{"formula": "AlGa7N2Sb6", "sg": "No. 160", "xc": "PBE", "ΔE_f [eV atom⁻¹]": 0.09}
{"formula": "Sn2GeSiTe8", "sg": "No. 111", "xc": "SCAN", "remark": "doubtful: it includes the strain energy of another functional's geometry", "ΔE_f [eV atom⁻¹]": 0.13}
{"formula": "CoNiB2", "sg": "No. 31", "xc": "PET-OMat-S (machine-learned potential)", "ΔE_f [eV atom⁻¹]": -0.31}
{"formula": "lithium formate monohydrate (LiCH3O3)", "xc": "r2SCAN+D3(BJ)", "remark": "doubtful: it includes the strain energy of another functional's geometry", "ΔE_f [eV atom⁻¹]": -1.31}
{"formula": "Ga2NaKO4", "sg": "No. 1", "xc": "PBEsol", "ΔE_f [eV atom⁻¹]": -1.83}
{"formula": "MnCrP8", "sg": "C2", "xc": "PET-OMat-S (machine-learned potential)", "ΔE_f [eV atom⁻¹]": -0.33}
{"formula": "Na2TaNbO6", "sg": "R3", "xc": "SevenNet-l3i5 (machine-learned potential)", "ΔE_f [eV atom⁻¹]": -2.53}
{"formula": "VTa3O10", "sg": "No. 6", "xc": "r2SCAN", "ΔE_f [eV atom⁻¹]": -2.93}